{"compound": "otherwise clean silicon (001)-(2×1) surface whose top atomic layer is germanium", "system": "reaction SiHCl* → Si* + HCl(g) (elimination from an adsorbed fragment; the group's Cl leaves with one of its own H atoms) bridging the two atoms of one dimer (Ge and Ge), cell cross-section 2.36 nm² parallel to the surface", "method": "RPBE//r2SCAN+rVV10", "remark": "not checked against measurements", "ΔE_rxn (separated products) [eV]": 1.75, "energy of reaction to the adsorbed products (desorption not included) [eV]": 1.76, "desorption energy of the gas-phase product [eV]": -0.01}
{"compound": "ZrCp(NMe2)3 adsorbed on fluorinated monoclinic HfO2(001), with 7.6 bridging F per nm²", "system": "coverage 0.95 per nm², intact", "method": "r2SCAN+rVV10", "remark": "one of several forms of this termination; the surface is metastable, as it has a lower form", "net charge of the adsorbed species by Bader partitioning [e]": 0.27, "adsorbate-induced shift of the vacuum level [eV]": -1.21}
{"compound": "a-Si₃N₄ surface bearing 4.3 NH₂ groups and 4.3 NH groups per nm²", "system": "inhibitor layer of phenol (bound by phenol → C6H5O* + H*, opening a bond of the surface), cell footprint 1.16 nm²", "method": "r2SCAN+rVV10", "remark": "this method missed its lab check on layers' densities and losses; one patch of a glass that a learned potential made; sensitive to the site; the slab has a lower form", "maximum coverage before sites run out or added molecules gain over 0.6 eV less than the first [molecules per nm²]": 1.7}
{"compound": "CH₃O* dissociation to HCHO* + H* at the (101̄5) surface of ruthenium", "method": "harmonic transition-state theory on rev-vdW-DF2", "remark": "this method missed its lab check on barriers", "log₁₀ of the forward rate constant k_f (s⁻¹) at 200 °C": 8.2, "log₁₀ of the forward rate constant k_f (s⁻¹) at 300 °C": 8.9, "log₁₀ of the forward rate constant k_f (s⁻¹) at 400 °C": 9.4, "log₁₀(k_−1/s⁻¹), reverse step, per site with θ = 1 for each reacting adsorbate, T = 300 °C": 7.1}
{"compound": "C", "space_group": "Fd-3m", "system": "Mo on C's site, charge +1, 1 unpaired electron", "method": "GGA-PBEsol", "remark": "rough, as its electronic state depends on the k-points; sensitive to a small gap between the defect's levels", "Mo–C bond-stretching force constant (4 nearest C neighbours) [eV/Å²]": 31.3}
{"compound": "Zn+Hf co-substituted GaN in the zinc blende structure (cation site fractions: Zn 25%, Hf 25%)", "system": "zero stress, one Ga₂₄Zn₁₂Hf₁₂N₄₈ special quasirandom structure (SQS)", "method": "HSE06 on r2SCAN+rVV10 geometries", "remark": "this method missed its lab check", "calculated band gap (counting any defect levels) [eV]": 2.39}
{"compound": "α-cristobalite SiO2(101) with 2.4 OSiMe3 and 2.4 OH per nm²", "system": "Zr atom (bonded to 4 Cl, and to O of the surface) of intact adsorbed ZrCl4, coverage 0.61 per nm²", "method": "r2SCAN ΔSCF on r2SCAN+rVV10 geometries", "remark": "its lab check passed, but had no case like this; one of several forms of this termination; its calibration, in a metal, may not carry over; less sure for a transition metal in a compound", "zirconium 3d5/2 ionisation energy referred to the adsorbate-free surface's vacuum level after calibration against a single measured line [eV]": 187.87}
{"compound": "gaseous SnCl3(StBu)", "system": "name: (tert-butanethiolato)trichlorotin", "method": "PBE0-D3(BJ)//ωB97X-D3(BJ)", "remark": "not checked against measurements", "vertical ionization energy [eV]": 9.38, "adiabatic ionization energy (AIE) [eV]": 8.95, "vertical electron affinity EA_v [eV]": 0.92, "EA_ad [eV]": 2.07, "first VDE of the corresponding monoanion [eV]": 3.29}